Calculated properties

BaSr2GaO4F in I4/mcm, no. 140, vanadium dopant on a Ga site
functional: r2SCAN with HSE06 band edges
remark: further charges may be stable
emission FWHM at room temperature for electron capture in charge state +2: 0.77 eV

Tm4O4(BO3)Cl in P2_1/c, no. 14, point defect O_i
functional: r2SCAN with HSE06 band edges
emission FWHM at room temperature for electron capture in charge state -1: 0.82 eV

1T-HfS2 in P-3m1, W on Hf's site
functional: DD-RSH-CAM
300 K emission peak width (FWHM) for capture of a VBM hole by the -1 charge state: 0.37 eV

Mg3Te2Se in Cc, no. 9, point defect N_Se
functional: r2SCAN+rVV10 with HSE06 band edges
remark: further charges may be stable
emission FWHM at room temperature for electron capture in charge state 0: 0.39 eV

Ca3In2Si3O12 garnet, point defect N_O
functional: r2SCAN with HSE06 band edges
300 K emission peak width (FWHM) for capture of a VBM hole by the -1 charge state: 0.71 eV

K4GeSe4 in P-43n, no. 218, point defect V_K, site 8e at 0.15 0.15 0.15
functional: r2SCAN+rVV10 with HSE06 band edges
remark: further charges may be stable
emission FWHM at room temperature for electron capture in charge state 0: 0.47 eV

Na2BeB2O5 in C2/c, no. 15, point defect Be_B
functional: r2SCAN with HSE06 band edges
remark: further charges may be stable
emission FWHM at room temperature for electron capture in charge state 0: 0.92 eV

Mg3V2O8 in R-3m, no. 166, point defect Ni_Mg
functional: r2SCAN with HSE06 band edges
emission FWHM at room temperature for electron capture in charge state +1: 0.67 eV

bulk Janus 3R-MoSeS, point defect F_Se
functional: r2SCAN+rVV10 with HSE06 band edges
emission FWHM at room temperature for electron capture in charge state +1: 0.27 eV

cubic perovskite CsCaF3 in Pm-3m, no. 221, point defect Ca_i
functional: r2SCAN with HSE06 band edges
300 K emission peak width (FWHM) for capture of a VBM hole by the +1 charge state: 0.71 eV

GaVO4 in Cmcm, no. 63, point defect O_i
functional: r2SCAN with HSE06 band edges
300 K emission peak width (FWHM) for capture of a VBM hole by the -2 charge state: 0.64 eV

RbTmP4O12 in P2_1/c, no. 14, point defect O_i
functional: r2SCAN with HSE06 band edges
emission FWHM at room temperature for electron capture in charge state -1: 0.94 eV